rutile tin dioxide (space group P42/mnm), Al(Sn)-Ga(Sn) associate by HSE06 hybrid DFT -> transition level above valence band (-1/-2) 1.52 eV, transition level below conduction band (-1/-2) 1.32 eV
strontium vanadium nitride (Sr2VN3) (space group C2/c), H(i) by HSE06 hybrid DFT (remark: further charges may be stable) -> transition level above valence band (+1/-1) 2.11 eV, transition level below conduction band (+1/-1) 0.43 eV
strontium indium oxide (Sr2In2O5) (space group C2/m), V(Sr), in the growth limit that most favours this defect by r2SCAN with HSE06 band edges (remark: further charges may be stable) -> formation energy with Fermi level at valence band top (charge +2) 2.41 eV, formation energy with Fermi level at valence band top (charge 0) 3.18 eV, formation energy with Fermi level at valence band top (charge -1) 3.59 eV, formation energy with Fermi level at valence band top (charge -2) 4.85 eV
ilmenite-type ZnSnO3 (space group R-3), F on O's site, in the growth that favours it most by r2SCAN with HSE06 band edges -> formation energy with Fermi level at valence band top (charge +1) -2.72 eV, formation energy with Fermi level at valence band top (charge 0) 0.62 eV
orthorhombic iron disilicide, (001) surface, terminated by 2 Si, with 2 Fe beneath, from the bulk band edges by HSE06 hybrid DFT -> electron affinity 3.41 eV
rubidium ytterbium sulfide (RbYbS2) (space group R-3m), (0001) surface, terminated by a half layer of Rb, with S beneath by r2SCAN+rVV10 -> work function 1.40 eV
eta-Ti3Cu3O, neutral V(Cu), Wyckoff position 16c at (0, 0, 0), Cu-rich limit by r2SCAN meta-GGA -> formation energy 1.49 eV
intermetallic Zr3Fe (space group C2/m), (001) surface, Zr-terminated, with Fe beneath by r2SCAN meta-GGA -> surface energy 1.76 J/m²
Pt0.143Hf0.857Se2 (space group P-3m1), substitutionally disordered alloy by r2SCAN+rVV10 -> formation energy -1.36 eV per atom
ScAlO3 perovskite (space group Pnma), (001) surface, ending in O over 2 O and Sc by r2SCAN meta-GGA -> filled surface states above valence top 0.10 eV, empty surface states below conduction bottom 0.77 eV, tensile surface stress averaged over directions 6.1 N/m
9R perovskite barium metasilicate, F(O), 18h position, fractional coordinates 0.14, 0.86, 0.56, optimal growth conditions for forming this defect by r2SCAN with HSE06 band edges (remark: further charges may be stable) -> formation energy with Fermi level in mid gap -0.24 eV
TiP2S6 (space group Fdd2), (110) surface, P-terminated, with a half layer of S, 3 S and P beneath by r2SCAN meta-GGA -> computed gap at face 1.29 eV
C15 CaNi2 (space group Fd-3m), (100) surface, terminated by 2 Ni, with Ca beneath by r2SCAN meta-GGA -> work function 3.69 eV
FeAl6 (space group Cmcm) by r2SCAN meta-GGA -> nearest neighbours (Fe–Al) 2.40 Å
cubic pyrochlore calcium pyrotantalate, Ca hopping between interstitial positions, ion charge: 2, path: the easiest by r2SCAN on a learned potential's paths -> migration barrier 1.21 eV
wurtzite boron nitride, S(N), in the growth limit that most favours this defect by r2SCAN with HSE06 band edges -> formation energy with Fermi level in mid gap 4.99 eV